DFT results

Crystal; Symmetry; Case; Method; Remark; Result
clean TiN(100) vs. a-SiO2 with 4.1 OH/nm²; -; "initial uptake of bis(ethylbenzene)molybdenum after the inhibitor acetylacetone (enol) (100 Pa; a full layer wherever it stays), at 10 Pa precursor"; transition-state theory on r²SCAN+rVV10 (no better than guessing on published processes); "this method missed its lab check on sticking probabilities; first steps on ideal surfaces, not a film's selectivity; one patch of a glass that a learned potential made; the limits are for a further step that takes 1 s or no time; the slab has a lower form; this approach missed its lab check on selectivity; uptake on SiO2 is rough; uptake on TiN(100) is rough"; "lower limit of log10 of the uptake rate on TiN(100) over that on SiO2 (150 °C) -42.7; lower limit of log10 of the uptake rate on TiN(100) over that on SiO2 (250 °C) -34.6; lower limit of log10 of the uptake rate on TiN(100) over that on SiO2 (350 °C) -29.0; upper limit of log10 of the uptake rate on TiN(100) over that on SiO2 (150 °C) -41.2; upper limit of log10 of the uptake rate on TiN(100) over that on SiO2 (250 °C) -30.7; upper limit of log10 of the uptake rate on TiN(100) over that on SiO2 (350 °C) -23.5"
ZrN; Fm-3m, No. 225; diffusion of interstitial F, F2 atmosphere at 1 bar, treated as a dilute solid solution with no compound precipitation; r²SCAN+rVV10 + harmonic transition-state theory on rescaled r²SCAN geometries and vibrations; "not checked against measurements; beyond the dilute limit, so only a formal value"; log10 of the permeability in atoms/(m s) (100 °C) -3.2